- monoclinic HfO2(-111), initially bare, with 0.8 HF per nm² added, recoil ejection of HfF from the surface, 16.88 eV recoil along the outward surface normal applied to HfF as a unit, bridging ligands included, 6 Hf-O and 1 F-Hf surface bonds, Hf 1.71 Å beneath the topmost atom, 1.31 nm² supercell, T = 0 K, single MD trajectory, fragment taken as the kicked atoms with any ligands carried along, less any that detached: r²SCAN molecular dynamics (remark: may be off, as the trajectory didn't conserve energy well) restoring (binding) force on the ejecting fragment at 13.3 fs 6.14 eV/Å, restoring (binding) force on the ejecting fragment at 26.8 fs 6.78 eV/Å, restoring (binding) force on the ejecting fragment at 43.3 fs 6.01 eV/Å, restoring (binding) force on the ejecting fragment at 62.8 fs 5.79 eV/Å, restoring (binding) force on the ejecting fragment at 86.8 fs 3.20 eV/Å, restoring (binding) force on the ejecting fragment at 119.8 fs 3.36 eV/Å